| Formula | Symmetry | Theory | Volume [Å³/atom] |
|---|---|---|---|
| Sc2Zr3TiNb2C8 | C2/m | r²SCAN | 12.0 |